Simulation summary

Li2VO(P2O7) [P2_1/c, monoclinic] was studied in DFT-HSE06, where its max abs(m) in V atomic spheres equals 0.73 μ_B and its max abs(m) in O atomic spheres equals 0.11 μ_B.
La3MnGaSe7 [P6_3, hexagonal] was studied in DFT-r2SCAN, where its mean Mn spin magnetic moment including the spin polarization it induces equals 4.93 μ_B.
Within DFT-r2SCAN, YPt6Al [P4/mmm, tetragonal] is found to have an elastic modulus c11 of 274 GPa, an elastic modulus c12 of 178 GPa, an elastic modulus c13 of 177 GPa, an elastic modulus c33 of 286 GPa, an elastic modulus c44 of 95.5 GPa and an elastic modulus c66 of 85.6 GPa.
Within DFT-r2SCAN, PrPO4 [P2_1/c, monoclinic] is found to have an energy separation ΔE to the next valence band of 0.02 eV.
BaCu4Al8 [I4/mmm, tetragonal] was studied in DFT-r2SCAN, where its B_0 equals 94 GPa.
SrMg3Ga [P2_1/m, monoclinic] was studied in DFT-r2SCAN, where its CIELAB lightness equals 85, its a* value equals -1, its CIE 1976 b* coordinate equals -2 and its C* equals 3.
Within DFT-r2SCAN, Rb2RuBr2F4 [P-1] is found to have a mean atoms-in-molecules (AIM) basin volume for Rb of 27.4 Å^3, a mean atoms-in-molecules (AIM) basin volume for Ru of 11.6 Å^3, a mean atoms-in-molecules (AIM) basin volume for Br of 37.7 Å^3 and a mean atoms-in-molecules (AIM) basin volume for F of 16.4 Å^3.
La2YIr2 [P4/mbm, tetragonal] was studied in DFT-r2SCAN (remark: metallic, and in good metals electrons carry most of the heat), where its B/G equals 4.23, its longitudinal wave speed c_L equals 3.25 km s⁻¹, its transverse sound velocity equals 1.38 km s⁻¹, its Debye-averaged speed of sound equals 1.55 km s⁻¹, its T_Debye equals 158 K and its minimum lattice contribution to the thermal conductivity equals 0.39 W/mK.
TlPuGe2Br8 [P-1, triclinic] was studied in r²SCAN+rVV10 shifted to the HSE06 gap, where its E_onset (direct absorption, α = 1/μm) equals 3.29 eV, its calculated onset energy in excess of the band gap E_g equals 0.59 eV, its E_onset (direct absorption, α = 10/μm) equals 4.55 eV, its direct absorption coefficient at 589 nm equals 0.00 per μm and its η_max of an ideal 0.5 μm thick solar cell (direct transitions only) equals 2.3 %.
CuAuZn6 [P-1, triclinic] was studied in DFT-r2SCAN, where its Cu 3d orbital occupancy per atom equals 9.8, its centroid of the occupied Cu 3d PDOS (E_F = 0) equals -3.12 eV, its Au 5d orbital occupancy per atom equals 9.8, its centroid of the occupied Au 5d PDOS (E_F = 0) equals -5.30 eV, its Zn 3d orbital occupancy per atom equals 10 and its centroid of the occupied Zn 3d PDOS (E_F = 0) equals -7.83 eV.
Within DFT-r2SCAN, Y10Au3As8O10 [I4, tetragonal] is found to have an As 4p orbital occupancy per atom of 3.6, a centroid of the occupied As 4p PDOS (E_F = 0) of -3.48 eV, an O 2p orbital occupancy per atom of 4.9 and a centroid of the occupied O 2p PDOS (E_F = 0) of -5.09 eV.
Within DFT-r2SCAN, Ni3AsSe [Pmc21] is found to have a spectral width of the indefinite-permittivity range of 0.00 eV and an interband ε_2 averaged over 800–2500 nm of 38.
Within DFT-r2SCAN, Na3RhO4 [P2/c, monoclinic] is found to have a principal EFG component V_zz at the Rh site of -4.38 ×10²¹ V/m² and an EFG asymmetry parameter η at the Rh site of 0.08.
Within r²SCAN+rVV10, AuAsTe [Ima2, orthorhombic] is found to have an ε_2^inter(0.5 eV) of 18, an ε_2^inter(0.75 eV) of 20, an ε_2^inter(1 eV) of 29, an ε_2^inter(1.25 eV) of 26, an ε_2^inter(1.5 eV) of 19 and an ε_2^inter(2 eV) of 13.
Within DFT-r2SCAN, MgFe3Ru3P4 [P-6m2, hexagonal] is found to have a ρ × λ (worst axis) of 45.8 ×10⁻¹⁶ Ω m².
Within r²SCAN shifted to the HSE06 gap, Fr2RbHg2F7 [I4/mmm, tetragonal] is found to have an E_onset (direct absorption, α = 1/μm) of 4.77 eV, a calculated onset energy in excess of the band gap E_g of 1.76 eV, an E_onset (direct absorption, α = 10/μm) of 5.19 eV, a direct absorption coefficient at 589 nm of 0.00 per μm and a η_max of an ideal 0.5 μm thick solar cell (direct transitions only) of 0.0 %.